## tetragonal Y2MgRh4P3 [P-4m2, #115]
r²SCAN results
real dielectric function ε1(633 nm): 2.5
imaginary dielectric function ε2(633 nm): 14

## tetragonal TmBi2O4I [P4/mmm, #123]
r²SCAN results
formation energy per atom: -2.12 eV/atom

## monoclinic Sr2AgBiO6 [P2_1/c, #14]
r2SCAN with spin–orbit coupling results
Eg (r2SCAN+SOC): 1.52 eV

## cubic KEuPd4 [F-43m, #216]
r²SCAN results
magnetic moment per atom: 1.12 Bohr magnetons per atom

## cubic Hf6Al6N [Fd-3m, #227]
r²SCAN results
ε″ (interband, 0.5 eV): 70
ε″ (interband, 0.75 eV): 40
ε″ (interband, 1 eV): 39
ε″ (interband, 1.25 eV): 28
ε″ (interband, 1.5 eV): 23
ε″ (interband, 2 eV): 19

## cubic Ca6Mg2Ir [Fm-3m, #225]
r²SCAN results
DOS at the Fermi level (SOC included): 0.63 per eV per atom
atomization energy per atom with SOC: 2.59 eV/atom

## rhombohedral MnFeN2 [R3m, #160]
r²SCAN results
N_3d(EF) of Mn in states/(eV·Mn atom): 0.66
N_3d(EF) of Fe in states/(eV·Fe atom): 0.38
N_2p(EF) of N in states/(eV·N atom): 0.20

## orthorhombic BiRh(SeO3)3 [P2_12_12_1, #19]
r²SCAN results
electric field gradient Vzz at Bi: -27.0 ×10²¹ V/m²
Bi quadrupolar asymmetry parameter ηQ: 0.57
Bi NQCC (absolute value): 275 MHz
frequency of the uppermost Bi NQR line: 44.6 MHz
electric field gradient Vzz at Rh: -4.00 ×10²¹ V/m²
Rh quadrupolar asymmetry parameter ηQ: 0.67

## monoclinic Mo2SbSe2 [P2_1/m, #11]
r²SCAN results
real dielectric function ε1(633 nm): 15
imaginary dielectric function ε2(633 nm): 11

## rhombohedral K4Dy3PuS8 [R-3m, #166]
r2SCAN+rVV10 results
remark: 4f levels left out
convex hull distance ΔE_hull: 1 meV atom⁻¹
crystal density: 4.62 g/cm³
total magnetization excluding 4f moments: 5 μB per formula unit

## hexagonal Ti3C2Bi [P6_3/mmc, #194]
r²SCAN results
real dielectric function ε1(633 nm): -0.91
imaginary dielectric function ε2(633 nm): 14

## tetragonal Ca2Ag3Ga4Sn [P-4m2, #115]
r²SCAN results
unscreened Drude ħω_p: 5.25 eV
unscreened plasma energy (minimum over polarisation directions): 4.38 eV
ħω of the lowest plasmon: 12.24 eV
localized surface plasmon resonance quality factor −ε1/ε2 at 633 nm: 0.11
solar absorptance αs (opaque): 36 %
visible light transmission (VLT) through a 10 nm film: 25 %

## tetragonal ScFe3Rh4 [P4/mmm, #123]
r²SCAN results
closest Fe–Rh contact distance: 2.60 Å
closest Sc–Rh contact distance: 2.67 Å

## monoclinic Tl2GaNp3O12 [C2/m, #12]
r²SCAN results
magnetic moment per atom: 0.00 Bohr magnetons per atom

## trigonal AsTeCl [P3m1, #156]
r²SCAN results
r2SCAN Eg w/o SOC: 1.31 eV

## orthorhombic SrPdGa2Ge [Imm2, #44]
r²SCAN results
reflectance at 450 nm: 54 %
reflectance at 550 nm: 53 %
reflectance at 633 nm: 52 %
reflectance at 650 nm: 52 %

## rhombohedral K4NaPa3S8 [R-3m, #166]
r2SCAN+rVV10 results
closest Pa–S contact distance: 2.75 Å
closest Na–S contact distance: 2.88 Å
closest K–S contact distance: 3.10 Å

## B20 FeGe [P213]
r²SCAN results
DOS at EF: 0.30 per eV per atom

## Eu3Al2P4 [C2/c]
r²SCAN results
ωp: 0.25 eV
√⟨v_F²⟩: 1.25 ×10⁵ m/s
ħω_p,min: 0.20 eV
largest principal plasma frequency: 0.29 eV
ρ0λ along the best axis: 810 ×10⁻¹⁶ Ω m²
transport spin polarisation: 100 %

## monoclinic Na4Cd3(CO3)4(OH)2 [P2_1/c, #14]
r2SCAN+rVV10 results
electric field gradient Vzz at H: 3.35 ×10²¹ V/m²
H quadrupolar asymmetry parameter ηQ: 0.05
H NQCC (absolute value): 0.231 MHz
frequency of the uppermost H NQR line: 0.176 MHz

## rhombohedral Ag3RuCl8 [R-3m, #166]
r2SCAN+rVV10 results
closest Ru–Cl contact distance: 2.33 Å
closest Ag–Cl contact distance: 2.50 Å

## SnGe2O6 [C2/c]
HSE results
calculated direct band gap: 4.33 eV
calculated band gap with SOC: 4.22 eV
calculated lowest direct energy gap with spin–orbit effects: 4.33 eV

## trigonal Ba3O2S [P-3m1, #164]
r²SCAN results
average Bader volume of Ba: 25.9 Å^3
average Bader volume of O: 18.9 Å^3
average Bader volume of S: 32.6 Å^3

## BaSn2 [Fd-3m]
r²SCAN results
CIELAB lightness L*: 81
color coordinate a*: 5
CIELAB yellow-blue coordinate b*: 8
CIELAB chroma: 9

## triclinic KSn2MoF8 [P-1, #2]
r2SCAN+U results
electric field gradient Vzz at Mo: -4.94 ×10²¹ V/m²
Mo quadrupolar asymmetry parameter ηQ: 0.21
Mo NQCC (absolute value): 2.63 MHz
frequency of the uppermost Mo NQR line: 0.782 MHz

## tetragonal La5Au3Al17 [I4mm, #107]
r²SCAN results
ε″ (interband, 0.5 eV): 88
ε″ (interband, 0.75 eV): 67
ε″ (interband, 1 eV): 52
ε″ (interband, 1.25 eV): 36
ε″ (interband, 1.5 eV): 28
ε″ (interband, 2 eV): 25

## monoclinic TlBaPS4 [P2_1/m, #11]
r2SCAN+rVV10 results
formation energy per atom: -1.13 eV/atom

## orthorhombic Zr2Zn3In [Fmmm, #69]
r²SCAN results
stiffness coefficient c11: 166 GPa
stiffness coefficient c12: 68.4 GPa
stiffness coefficient c13: 70.8 GPa
stiffness coefficient c22: 213 GPa
stiffness coefficient c23: 57.8 GPa
stiffness coefficient c33: 206 GPa

## rhombohedral NaAg2CeBr6 [R3, #146]
r2SCAN+U results
VB1–VB2 splitting in the spin channel of the VBM: 0.00 eV
energy distance to the opposite-spin VBM: 0.09 eV

## V3S [P42/nbc]
r²SCAN results
ε″ (interband, 0.5 eV): 110
ε″ (interband, 0.75 eV): 76
ε″ (interband, 1 eV): 53
ε″ (interband, 1.25 eV): 42
ε″ (interband, 1.5 eV): 36
ε″ (interband, 2 eV): 30

## cubic SrPt3Rh4O12 [Im-3, #204]
r²SCAN results
unscreened Drude ħω_p: 1.12 eV
solar absorptance αs (opaque): 65 %
visible light transmission (VLT) through a 10 nm film: 42 %
average interband ε₂ between 800 and 2500 nm: 14

## MgBeS2 [P-4m2]
r²SCAN results
closest Be–S contact distance: 2.17 Å
closest Mg–S contact distance: 2.41 Å